crystal, space group, method, result
LiNaPo, "Pnma, orthorhombic", r²SCAN+rVV10, calculated least direct gap with spin-orbit coupling 1.23 eV
ZnIr5Fe4, "P4/mmm, tetragonal", r²SCAN, states at the Fermi level per eV per atom of its element (Fe 3d) 0.18; states at the Fermi level per eV per atom of its element (Ir 5d) 0.30; states at the Fermi level per eV per atom of its element (Zn 3d) 0.020
CrK3Rb3Cl8, "C2/m, monoclinic", r²SCAN+U+rVV10, electron density of states mass 5.8 m_e; effective density of conduction states at 300 K 3.5e+20 per cm³; distance to the next conduction band of its spin 1.13 eV; distance to the conduction bottom of the other spin 1.34 eV; hole mass 40 m_e; hole density of states mass 9.6 m_e
C12H26Cl2N2O4Pd, "P-1, triclinic", r²SCAN+rVV10, hole mass (at 12° from the normal to the ac plane) 22 m_e; hole mass (at 18° from [10−1]) 41 m_e
Sr3Ag2Sn7, P2/m, r²SCAN, states at the Fermi level 0.33 per eV per atom
RhZnF5, "C2/c, monoclinic", r²SCAN, electron density of states mass 1.6 m_e; effective density of conduction states at 300 K 5e+19 per cm³; distance to the next conduction band 0.56 eV; hole mass 4.9 m_e; hole density of states mass 7.9 m_e; effective density of valence states at 300 K 5.6e+20 per cm³
RuCuO3F, "P-1, triclinic", r²SCAN+U, formation energy -1.2 eV/atom
PdS2O7, "P21/c, monoclinic", HSE06, calculated least direct gap 3.60 eV
Pt3Co2V, "Cmmm, orthorhombic", r²SCAN, magnetisation 0.42 T; spin polarisation at Fermi level -42 %
AgPtCaSr, "F-43m, cubic", r²SCAN, states at Fermi level with spin-orbit coupling 0.56 per eV per atom
Sn2MgCs3Cl9, "P-3m1, trigonal", r²SCAN+rVV10, energy above hull 23 meV/atom; cohesive energy 3.44 eV/atom; density 3.53 g/cm³; formation energy with spin-orbit coupling -1.906 eV/atom
LaZnF5, C2/c, r²SCAN, field gradient Vzz (La) -6.09 ×10²¹ V/m²; field gradient's asymmetry (La) 0.35; quadrupole coupling size (La) 30.4 MHz; highest NQR line (La) 6.42 MHz; field gradient Vzz (Zn) -4.82 ×10²¹ V/m²; field gradient's asymmetry (Zn) 0.55